DFT results

- Sc5SbS4 (Immm), (011) surface, ending in half a plane of Sc over S, Sc, S and Sc: r2SCAN E_vac − E_F 2.3 eV
- Ba3Au2 (R-3), (0001) surface, ending in half a plane of Ba over 3 Ba: r2SCAN E_vac − E_F 2.4 eV